Simulation summary

According to HSE06, rhombohedral MgCd$_4$S$_3$Te$_2$ (R3m) (under uniaxial strain of -3% in the [0001] direction) has a lattice parameter a of 4.368 Å, a unit cell dimension c of 51.72 Å, a ρ of 4.811 g/cm3, a mean nearest-neighbour (NN) spacing of 2.597 Å, a shortest center-to-vertex distance in the S coordination polyhedron of 2.522 Å and a longest S–X distance (X = first-shell neighbor) of 2.609 Å.
At the LDA level, triclinic C$_{14}$H$_8$Fe$_2$N$_6$O$_4$S$_4$ (P-1) (6 GPa) shows a maximum atom-resolved spin moment of 1.536 Bohr magnetons.